Zr4PtB6 (Cmmm) / r2SCAN / magnetic moment 0.00 Bohr magnetons per atom
cubic V-Mn-Ga compound V3Mn4Ga (Im-3m, no. 229), (2 1 1) facet / r2SCAN / surface energy γ 2.21 J/m²
triclinic niobium fluoride (NbF) (P1, no. 1) / r2SCAN / magnetic moment 0.01 Bohr magnetons per atom
orthorhombic V-Rh-Ga compound VRhGa2 (Imma, no. 74) / r2SCAN / maximum local magnetic moment 1.59 μ_B / μ_0M 0.00 T / spin polarization ratio at the Fermi energy (absolute value) 0.00 % / energetic preference for ferromagnetism over the lowest-lying alternative ordering -126 meV per magnetic atom
NaCl-type VH, (3 3 1) facet / r2SCAN / surface energy γ 2.07 J/m²
monoclinic copper zirconium oxide (CuZrO3) (Pc, no. 7) / r2SCAN / maximum local magnetic moment 0.60 μ_B / μ_0M 0.00 T / energetic preference for ferromagnetism over the lowest-lying alternative ordering -52.5 meV per magnetic atom
HgCdO2 (Pnnm) / r²SCAN+rVV10 / calculated band-gap energy 1.49 eV
cubic magnesium chromium telluride (MgCr2Te4) (Fd-3m, no. 227) / r²SCAN+rVV10 / magnetic moment 0.86 Bohr magnetons per atom
triclinic gold ruthenium selenide (Au2RuSe2) (P1, no. 1), non-spin-polarized / r²SCAN+rVV10 / volumetric mass density 11.55 g/cm3 / cohesive energy 3.99 eV atom⁻¹ / DOS(E_F) 0.326 per eV per atom
triclinic thorium hafnium titanium oxide (Th14Hf7TiO44) (P1, no. 1) / r2SCAN / E_f -4.00 eV atom⁻¹
orthorhombic lanthanum gold selenide (LaAuSe) (Pnma, no. 62) / r²SCAN+rVV10 / rigidity modulus 23 GPa / modulus of elasticity 62 GPa
orthorhombic barium chromium ruthenium oxide (BaCr2RuO6) (Ama2, no. 40) / r²SCAN+U / E_f -2.22 eV atom⁻¹